Computed values

Formula, Space group, System, Functional, Remark, Result
L12 TiIr3, #221, at 2 GPa, DFT-r2SCAN, -, lowest q = 0 optical phonon frequency ν_opt (minus sign if imaginary) 131.4 cm-1
orthorhombic AgAlSeTe, #24, -, PET-MAD-S 1.6 (machine-learned potential), -, lowest q = 0 optical phonon frequency ν_opt (minus sign if imaginary) 29.19 cm-1
tetragonal ScTiO, #129, -, rVV10, -, lowest q = 0 optical phonon frequency ν_opt (minus sign if imaginary) 174.3 cm-1
Nb5Ru, P4/mmm, +0.8% uniaxial strain along [100], DFT-PBEsol, -, lowest q = 0 optical phonon frequency ν_opt (minus sign if imaginary) 78.51 cm-1
rhombohedral AlBAs2, #160, -2% biaxial strain in the (0001) plane, DFT-PBEsol, -, lowest q = 0 optical phonon frequency ν_opt (minus sign if imaginary) 82.70 cm-1
trigonal In5GaAs3P3, #156, -, DFT-r2SCAN, -, "lowest q = 0 optical phonon frequency ν_opt (minus sign if imaginary) 32.31 cm-1; isotropic average of the lattice thermal conductivity tensor at 300 K 19.54 W/m·K; lattice thermal conductivity perpendicular to the c axis at 300 K 22.10 W/m·K; mean phonon thermal conductivity κph at 300 K, excluding phonon-isotope scattering 19.64 W/m·K"
trigonal dititanium nitride (Ti2N), #164, +1.2% shear strain between [11-20] and [1-100], DFT-r2SCAN, -, lowest q = 0 optical phonon frequency ν_opt (minus sign if imaginary) 197.2 cm-1
CrAgTe4, P2/m, -, PET-OMat-S (machine-learned potential), not the ground state, lowest q = 0 optical phonon frequency ν_opt (minus sign if imaginary) 44.97 cm-1
tetragonal MgFePt2, #123, +0.5% biaxial strain in the (001) plane, rVV10, -, lowest q = 0 optical phonon frequency ν_opt (minus sign if imaginary) 76.56 cm-1
Ni6GeSi2, P-62m, -, SevenNet-0 (machine-learned potential), -, lowest q = 0 optical phonon frequency ν_opt (minus sign if imaginary) 107.4 cm-1
FeNi2Te4, C2/m, at 2.5 GPa, PET-OMat-S (machine-learned potential), -, lowest q = 0 optical phonon frequency ν_opt (minus sign if imaginary) 53.42 cm-1
tetragonal TaCoAl5, #123, -, HISS, -, lowest q = 0 optical phonon frequency ν_opt (minus sign if imaginary) 148.1 cm-1